Calculated properties

## monoclinic HfO2, sulfur substituting for oxygen paired with strontium substituting for hafnium (S_O–Sr_Hf), charge -1, spin 1/2, on the O site with 3 Hf at a mean 2.08 Å, about C1 symmetry, nucleus: Hf with 6 O at 2.02 to 2.21 Å and 1 S at 2.49 Å, 2.49 Å from the atom with the most spin
r2SCAN on HSE06 geometries results
remark: this charge is never the stable one; the isotropic part lacks core polarization
isotropic ¹⁷⁷Hf hyperfine coupling a: -15.2 MHz
axial ¹⁷⁷Hf hyperfine coupling b (A∥ = a + 2b): -0.78 MHz

## amorphous indium-zinc oxide (1:2 In:Zn), O atom (of a hydroxyl; neighbours Zn at 2.05 Å (which has 4 O), Zn at 2.10 Å (5 O), In at 2.30 Å (6 O); H at 0.969 Å; 0.97 Å from the defect) at interstitial H (charge +1; as a hydroxyl; nearest metals Zn at 2.4 Å, Zn at 2.5 Å, Zn at 2.6 Å, Zn at 2.7 Å and In at 2.7 Å)
LAK with a full core hole on r2SCAN geometries results
remark: such values missed their lab check; a learned potential made the glass
shift of the onset of the O K-edge absorption (relative to the same atom without the defect): 1.84 eV
shift of the centroid of the O K-edge absorption (relative to the same atom without the defect): 0.92 eV

## reaction Ti(N(CH3)2)4(g) + 4 SiH2I2(g) → TiSi2(s) + 2 SiI4(g) + 2 HN(CH3)2(g) + 2 CH3NCH2(g) + 4 H2(g)
rev-vdW-DF2 results
remark: this method missed its lab check, putting depositions too far uphill
electronic reaction energy: 2.12 eV
reaction free energy with each gas at 1 bar (200 °C): -0.85 eV
reaction free energy with each gas at 1 bar (300 °C): -1.42 eV
reaction free energy with each gas at 1 bar (400 °C): -1.99 eV

## F interstitial near the amorphous Al2O3/amorphous InGaZn4O7 interface, 0.1 Å deep in the a-Al2O3 layer measured from interface 1, with bonds to 1 Al and 1 Zn when charged +1, and to 2 Al when charged -1
HISS results
remark: one site in one model; includes a wider rearrangement of the stack; involves a charge at which the stack's own anions bond to each other; the defect moves or rebonds away from this site; not converged with the cell's size; the same calculation in HSE06 missed its lab check
effective correlation energy U (charge 0): -0.41 eV

## α-Al2O3 (R-3c), C on Al's site next to Y on Al's site, charge 0, spin 1/2, about C1 symmetry, nucleus: C with 3 O at 1.38 to 1.39 Å, part of the defect and with the most spin
r2SCAN on HSE06 geometries results
remark: in a test radical the isotropic part was over 25% off the all-electron value
isotropic ¹³C hyperfine coupling a: 449 MHz
axial ¹³C hyperfine coupling b (A∥ = a + 2b): 81.8 MHz

## SiO2(101) surface (α-cristobalite) bearing 4.9 OH/nm² as single silanols, reaction O-V(NMe2)3* → O-VH(NMe2)2* + MeN=CH2 (β-hydride elimination; following O-H* + V(NMe2)4 → O-V(NMe2)3* + HNMe2; the grafted V is bonded to one O of the surface), cell cross-section 1.63 nm² parallel to the surface
r2SCAN+rVV10 results
remark: not checked against measurements; the reference surface isn't in its lowest form
desorption energy of the gaseous product: 0.91 eV

## amorphous indium-zinc oxide (5:1 In:Zn), In atom (bonded to 6 O; 3.64 Å from the defect) at two interstitial H from a split H2 (charge 0; as one H on metal and a hydroxyl; the metals nearest to either H are In at 1.8 Å, Zn at 2.3 Å, Zn at 2.4 Å, In at 2.8 Å and In at 2.8 Å)
r²SCAN results
remark: not checked against measurements; a learned potential made the glass; with the core hole its sign may differ
initial-state In 1s binding-energy shift (relative to its element's mean in the defect-free film): -0.03 eV
initial-state In 1s binding-energy shift (relative to the same atom without the defect): -0.06 eV

## amorphous gallium-zinc oxide (1:2 Ga:Zn), O atom (bonded to 2 Ga and 2 Zn at 1.89 to 2.20 Å), defect-free, melt-quenched sample 5
LAK on r2SCAN geometries results
remark: such values missed their lab check; a learned potential made the glass
quadrupole coupling C_Q of ¹⁷O: 1.90 MHz

## Ag2Ca (Imma), single-crystalline, (011) top surface, in-plane current with I ⟂ [100], specularity parameter p = 0 at all surfaces
r2SCAN + a Boltzmann size-effect model results
remark: not checked against measurements; its bulk resistivity comes from a calculation that missed its lab check
square-wire resistivity at 295 K (5 nm wide): 40.8 μΩ cm
square-wire resistivity at 295 K (10 nm wide): 25.3 μΩ cm
square-wire resistivity at 295 K (20 nm wide): 17.2 μΩ cm

## Ru(0001), with a full layer of H in fcc hollows, N atom (in C8H23N2Si; bonded to H, 2 C and Si) of reacted SiH2(NEt2)2 (turned into C8H23N2Si (with H from the slab, on Ru)), coverage 0.63 per nm²
RPBE ΔSCF on r2SCAN+rVV10 geometries results
remark: not checked against measurements; other products may be lower
core-level N 1s binding-energy shift (relative to N bonded to 2 C and Si in gaseous SiH2(NEt2)2, after adding the adsorbate-free surface's work function): 2.22 eV

## Si3H8 on Si-terminated tetragonal MoSi2(112) in the presence of preadsorbed iodine (5.6 × 10¹⁴ atoms/cm²), 1.24 nm² of surface per periodic cell
RPBE//rev-vdW-DF2 results
remark: the same calculation in rev-vdW-DF2 missed its lab check on clean surfaces; the surface itself rearranges; the search may have missed a lower arrangement of the layer
adsorption energy (negative if bound): 0.45 eV
change in adsorption energy from the clean surface (positive if weaker): 0.18 eV

## gas-phase reaction Al(CH3CH(CH3)O)(CH3)2 + CH3OH → Al(CH3CH(CH3)O)(CH3O)(CH3) + CH4
ωB97X-D3(BJ) results
reaction entropy at 298 K and 1 bar: -40.5 J/(mol K)
zero-point contribution to the reaction enthalpy: 1.7 kJ/mol

## decomposition of chemisorbed or physisorbed CH2C(CH)CH2 to surface-bound CH2C(C)CH2 and H on Al/Ru-terminated RuAl(110)
rev-vdW-DF2 results
remark: this method missed its lab check
activation barrier from the adsorbed reactant: 0.58 eV

## bare amorphous InGaZnO4, band of the rock of CH3 bonded to Al (mixed with the Zn-O stretch of O bonded to Al and three Zn; Al-C stretch of CH3 bonded to Al; the 4th highest in wavenumber of 4 such; one mode per cell) at the reacting site before the step AlMe2* → AlMe* + Me* (earlier: AlMe3 monomer dissociates at its bond to Me), 1.2 nm² cell
r2SCAN+rVV10 results
remark: one small patch, and a learned potential made the glass
share of the named motion in the band: 40 %

## 4H-SiC, boron substituting for silicon paired with chlorine substituting for carbon (B_Si–Cl_C), 4H polytype, charge +1, spin 1/2, on the hexagonal site of C and the quasi-cubic site of Si, about C1 symmetry, nucleus: Si with 4 C at 1.87 to 1.90 Å, 3.14 Å from the atom with the most spin
PBEsol on HSE06 geometries results
remark: rough, as it's sensitive to the k-mesh; the isotropic part lacks core polarization
isotropic ²⁹Si hyperfine coupling a: -28.6 MHz
axial ²⁹Si hyperfine coupling b (A∥ = a + 2b): -1.18 MHz

## hexagonal GaN, iron interstitial (Fe_i), 1 × 10^20 defects per cm^3, each with charge +2 and 4 unpaired electrons, no scattering by free carriers, mean over crystal directions
HSE06 (partly with r2SCAN force constants) + T-matrix and Boltzmann transport results
remark: the same calculation in r2SCAN missed its lab check on dopants that give free carriers; the defect's scattering is probably a little low; leaves out scattering by the defect's spin or reorientation; the force constants are rough
lattice thermal conductivity at 300 K (free paths limited by boundaries to 20 nm): 14.1 W/(m K)
lattice thermal conductivity at 300 K (free paths limited by boundaries to 100 nm): 26.6 W/(m K)
lattice thermal conductivity at 300 K (free paths limited by boundaries to 1000 nm): 45.8 W/(m K)